First-principles data

PBEsol run on Ru at the Σ3(112)[1-10] symmetric tilt GB in fcc Rh, with 1.41 solute atoms per square nanometre (remark: the same calculation in r2SCAN missed its lab check; the solute's site lies off the boundary plane) finished: segregation energy at the most stable site, relative to the most stable site in bulk Rh (negative = bound) = -0.02 eV
r2SCAN run on amorphous Ga-Zn mixed oxide with a molar Ga-to-Zn ratio of 5:1, 12 non-hydroxyl O atoms (those within 4 Å of the defect) at interstitial H (charge -1; as a hydroxyl; nearest metals Ga at 2.3 Å, Zn at 2.4 Å, Ga at 2.6 Å, Ga at 3.1 Å and Zn at 3.2 Å) (remark: not checked against measurements; a learned potential made the glass; metals trap two of the electrons; without the cell's charged background, about 0.2 eV higher per unit of positive charge) finished: average initial-state O 1s core-level binding energy shift relative to the same atoms in the defect-free structure = -0.02 eV